* Zr$_2$Ta$_4$Ga$_3$C$_3$ (C2/c): r²SCAN ω$_p$ 2.94 eV, root mean square (RMS) electron velocity on the Fermi surface 4.20 ×10⁵ m/s, bulk resistivity × electron mean free path 25.6 ×10⁻¹⁶ Ω m², lowest free-carrier plasma energy 2.07 eV, maximum Drude plasma frequency 3.39 eV, resistivity–mean free path product along the best axis 20.4 ×10⁻¹⁶ Ω m²
* Mg$_6$Ni$_7$Al$_{16}$ (Fm$\bar{3}$m): r²SCAN ω$_p$ 3.14 eV, root mean square (RMS) electron velocity on the Fermi surface 4.31 ×10⁵ m/s, bulk resistivity × electron mean free path 23.5 ×10⁻¹⁶ Ω m²
* Y2WCrC3 (Cm): r²SCAN ω$_p$ 2.51 eV, root mean square (RMS) electron velocity on the Fermi surface 2.81 ×10⁵ m/s, bulk resistivity × electron mean free path 24.3 ×10⁻¹⁶ Ω m², lowest free-carrier plasma energy 1.58 eV, maximum Drude plasma frequency 3.16 eV, resistivity–mean free path product along the best axis 16.7 ×10⁻¹⁶ Ω m²
* Sr3Y3MgSe8 (R-3m): r2SCAN+rVV10 ω$_p$ 2.38 eV, root mean square (RMS) electron velocity on the Fermi surface 5.24 ×10⁵ m/s, bulk resistivity × electron mean free path 45.6 ×10⁻¹⁶ Ω m², lowest free-carrier plasma energy 2.32 eV, maximum Drude plasma frequency 2.41 eV, resistivity–mean free path product along the best axis 44.9 ×10⁻¹⁶ Ω m²